1. Cd5ZnS2Te4 (P3m1), neutral Cd interstitial, 48-atom cell: HSE06 theoretical largest E<sub>g</sub> near the Fermi energy 0.221 eV, theoretical energy separation between the highest filled and lowest empty states 0.055 eV
2. CoNi<sub>4</sub>RhSi<sub>6</sub> (I4/mmm, no. 139): RPA@r2SCAN (remark: doubtful: the cell and its end members may not have kept one structure) mixing enthalpy with respect to P4/mmm CoNi<sub>2</sub>Si<sub>3</sub> and P4/mmm RhNi<sub>2</sub>Si<sub>3</sub> 6.946 meV atom⁻¹
3. Bi<sub>2</sub>O<sub>6</sub>W (P4<sub>2</sub>/mnm, no. 136), F on the O site (2-fold site), 1/24 substitution: r2SCAN+D3(BJ) theoretical largest E<sub>g</sub> near the Fermi energy 2.053 eV, theoretical energy separation between the highest filled and lowest empty states 0.000 eV
4. ordered SnS<sub>0.5</sub>Se<sub>1.5</sub> (R-3m, no. 166), nanosheet, N = 2 layers: r2SCAN+D3(BJ) theoretical electronic band gap 0.90 eV
5. AgO<sub>3</sub>Ru (Pmmm, no. 47), neutral O monovacancy (2-fold site), 30-atom supercell: r2SCAN N(E) within ~0.4 eV of E<sub>F</sub> 0.578 states/eV per atom
6. NaO<sub>2</sub>S (P2/c, no. 13): PBEsol theoretical electronic band gap 2.49 eV
7. As<sub>2</sub>AuGe (I-42d, no. 122), Ag on the Au site, 1/8 substitution: r2SCAN+SOC (remark: doubtful: it includes the strain energy of another functional's geometry) energy of substitution 0.28 eV
8. BeMn<sub>5</sub>Te<sub>6</sub> (Cm, no. 8): HSE06 (remark: not the ground state) ρ 4.691 g/cc, average distance from each atom to its closest neighbor 2.639 Å, lattice parameter a 7.678 Å, cell parameter along the b axis 13.34 Å, c-axis lattice parameter 7.689 Å, lattice parameter β (conventional cell) 109.3 deg
9. Sc4Pt2NiZn (R-3m): HSE06 N(E) within ~0.4 eV of E<sub>F</sub> 0.498 states/eV per atom
10. Ba<sub>2</sub>BiCaO<sub>6</sub> (R-3, no. 148), neutral O monovacancy, 30-atom host supercell, chemical potentials taken from the elemental phases: r2SCAN ΔE<sub>f</sub> -0.71 eV
11. GeSbV (P4/nmm, no. 129): PET-OMat-S (machine-learned potential) (remark: without LO-TO splitting) ω<sub>max</sub>(Γ) 295 cm⁻¹
12. MoN (P31c, no. 159), Cu on the Mo site (site 1 of 2), 1/16 substitution: r2SCAN energy of substitution 2.30 eV